{"formula": "tetragonal ordered In₀.₅Al₀.₅P₀.₂₅Sb₀.₇₅", "sg": "P-4m2, No. 115", "case": "neutral Al-on-P antisite, calculated in a cell of 32 atoms", "xc": "PBEsol+D3", "calculated largest E_g near the Fermi energy [eV]": 0.374, "calculated gap between the highest occupied and lowest unoccupied levels [eV]": 0.000}
{"formula": "(11-20)-oriented rhombohedral ordered Sr₀.₃₇₅Ca₀.₆₂₅ surface", "sg": "R-3m, No. 166", "case": "6.0 Å thick", "xc": "r2SCAN meta-GGA", "average nearest-neighbour interatomic distance [Å]": 3.870, "distance between the top and bottom atomic planes of the slab [Å]": 4.464, "shortest nearest-neighbor distance [Å]": 3.593}
{"formula": "RbCuMnS2", "sg": "I-4m2", "xc": "HSEsol", "net spin moment [μB per atom]": 1.00}
{"formula": "trigonal magnesium copper zinc phosphide Mg₃Cu₂Zn₂P₄", "sg": "P-3m1, No. 164", "xc": "GGA-PBEsol", "electronic density of states near the Fermi level (within about 0.4 eV) [states/eV per atom]": 0.077}